## conversion of adsorbed CH3CH2I to adsorbed CH3CHI plus adsorbed hydrogen on Ru(0001) covered beforehand by 1.3 DMBD per nm², 1.59 nm² cell, dmbd: 2,3-dimethylbutadiene
harmonic transition-state theory on r²SCAN+rVV10//rev-vdW-DF2 results
remark: the same calculation in rev-vdW-DF2 missed its lab check on clean surfaces' barriers; any barrier to entering the layer is left out; only an estimate, as no saddle converged; further bonds break past the saddle
log10(sr) at 300 °C, with sr the reactive sticking coefficient without blocking by the layer: -2.1

## the reaction SiH2Cl2* → SiHCl2* + H* on Si-terminated NbSi2(10-12) precovered with 7.8 CH3 per nm², 1.53 nm² cell
harmonic transition-state theory on RPBE//rev-vdW-DF2 results
remark: the surface itself rearranges; the layer rearranges into a higher form than its reference, and a lower one may exist; may include a further rebuilding of the surface; the barrier may be far too high, as the top wasn't joined to the reactant; any barrier to entering the layer is left out; no saddle, as the path falls straight to the products
log10(sr) at 300 °C, with sr the reactive sticking coefficient without blocking by the layer: -22.3

## fragmentation of adsorbed SiH3Cl into adsorbed SiH3 and one chlorine adatom on the Si-terminated (112) face of tetragonal WSi2 with silicon predeposited at an areal density of 14.5 atoms/nm², surface cell area 1.24 nm²
harmonic transition-state theory on optB88-vdW//rev-vdW-DF2 results
remark: the same calculation in rev-vdW-DF2 missed its lab check on clean surfaces' barriers; the search may have missed a lower arrangement of the layer
log10 of the reactive sticking probability at 300 °C: -2.9

## AlH2(acac)* → AlH(acac)* + H* step on the (111) facet of Pt, acac: acetylacetonate
harmonic transition-state theory on RPBE//rev-vdW-DF2 results
remark: the saddle is mainly another motion than the bond's breaking
log10 of the reactive sticking probability at 300 °C: -19.1

## the reaction IrCp(CO)2* → Ir(cyclo[CCHCHCHCH])(CO)2* + H* on Ir(111) precovered with 5.6 CO per nm², 1.61 nm² cell
harmonic transition-state theory on RPBE//rev-vdW-DF2 results
remark: may be too fast, as any rise to the separated fragments isn't counted
log10(sr) at 300 °C, with sr the reactive sticking coefficient without blocking by the layer: -15.3

## elementary step CH3CH2OH* → CH2CH2OH* + H* on the Rh(111) surface precovered by 2.5 Me-amd nm⁻², 1.57 nm² cell, Me-amd: N,N'-dimethylacetamidinate
harmonic transition-state theory on r²SCAN+rVV10//rev-vdW-DF2 results
remark: the same calculation in rev-vdW-DF2 missed its lab check on clean surfaces' barriers; any barrier to entering the layer is left out; the slab's lower magnetic state isn't used
log10(sr) at 300 °C, with sr the reactive sticking coefficient without blocking by the layer: -1.9

## CH3OH(ads) → CH2OH(ads) + H(ads) on Mo(110) at a C6H6 precoverage of 1.7 nm⁻², surface cell area 1.75 nm²
harmonic transition-state theory on optB88-vdW//rev-vdW-DF2 results
remark: the same calculation in rev-vdW-DF2 missed its lab check on clean surfaces' barriers; any barrier to entering the layer is left out
log10(sr) at 300 °C, with sr the reactive sticking coefficient without blocking by the layer: -2.8

## reaction SiH3N(CH3)2* → SiH2N(CH3)2* + H* on Si-terminated IrSi(011) (axes b < a < c) precovered with 3.8 PF3 per nm², surface cell area 1.57 nm²
harmonic transition-state theory on RPBE//rev-vdW-DF2 results
remark: the layer rearranges into a higher form than its reference, and a lower one may exist; any barrier to entering the layer is left out; may be too fast, as any rise to the separated fragments isn't counted
log10(sr) at 300 °C, with sr the reactive sticking coefficient without blocking by the layer: -19.9

## AlH(CH3)2(ad) → Al(CH3)2(ad) + H(ad) on Al/Ir-terminated IrAl(110) precovered with 15.6 × 10¹⁴ Ir atoms/cm², surface cell area 1.02 nm²
harmonic transition-state theory on r²SCAN+rVV10//rev-vdW-DF2 results
remark: the same calculation in rev-vdW-DF2 missed its lab check on clean surfaces' barriers
log10 of the reactive sticking probability at 300 °C: 0.0

## AlH(CH3)2_ads → AlH(CH3)_ads + CH3_ads on the Al/Sc-terminated (111) face of Al3Sc (areal density of preadsorbed Sc = 10.3 nm⁻²), surface cell area 1.16 nm²
harmonic transition-state theory on rev-vdW-DF2 results
remark: this method missed its lab check on clean surfaces' barriers; the program warned about an electronic state; further bonds break past the saddle
log10 of the reactive sticking probability at 300 °C: 0.0

## reaction AlH3(N(CH3)3)* → AlH2(N(CH3)3)* + H* on Al-terminated Al3Ta(110) precovered with 5.7 I per nm², surface cell area 1.4 nm²
harmonic transition-state theory on r²SCAN+rVV10//rev-vdW-DF2 results
remark: the same calculation in rev-vdW-DF2 missed its lab check on clean surfaces' barriers; the layer rearranges into a higher form than its reference, and a lower one may exist; any barrier to entering the layer is left out; may be too fast, as any rise to the separated fragments isn't counted
log10(sr) at 300 °C, with sr the reactive sticking coefficient without blocking by the layer: 0.0

## the reaction Si2H6* → SiH3SiH2* + H* on Si-terminated NiSi2(111) precovered with 7.8 CO per nm², 1.15 nm² cell
harmonic transition-state theory on optB88-vdW//rev-vdW-DF2 results
remark: the same calculation in rev-vdW-DF2 missed its lab check on clean surfaces' barriers; the layer has a lower arrangement that the search missed; the surface itself rearranges; counts from the reactant's rearranged layer; the top may be too high, as its layer is in a higher form than the reactant's; the layer is metastable; any barrier to entering the layer is left out; only an estimate, as no saddle converged
log10(sr) at 300 °C, with sr the reactive sticking coefficient without blocking by the layer: -3.1